First-principles data

## ordered Cd0.5Zn0.5O (P3m1), (11-20) slab, film thickness 5.1 Å
HSE03 results
calculated min. direct gap: 2.286 eV

## hexagonal-diamond Ge (P63/mmc), Si substitutional (Si_Ge), 1 of 36 replaced
r²SCAN results
remark: doubtful: it includes the strain energy of another functional's geometry
substitution energy: 0.07 eV

## Ge5As3 (Pm-3m), neutral As-on-Ge antisite defect (As_Ge) (next to 6 Ge), Ge-rich case, periodic cell with 32 atoms
GGA-PBE results
ΔEf: -0.71 eV

## Y2GaInN4 (R-3m)
r²SCAN results
volume: 12.8 A^3/atom

## NaLaOSe (R3m), (11-20) slab, film thickness 4.0 Å
GGA-PBE results
calculated electronic band gap: 2.59 eV

## 1T-HfSe2, nanosheet, 4 layers thick
PBE+rVV10L results
electron affinity: 5.13 eV

## InGaSbAs (R3m), Pb substituting for In, 1 in 7
r²SCAN results
a: 4.351 Å
cell length c: 21.52 Å
average distance from the dopant site to its 4 nearest neighbors: 2.821 Å
relative variation of the volume per atom: 1.584 %

## CdBe4S3Se2 (Cm), neutral vacant Be site (Vac_Be) (site 2 of 4), 30-atom supercell, elemental reference states
r²SCAN results
ΔEf: 4.12 eV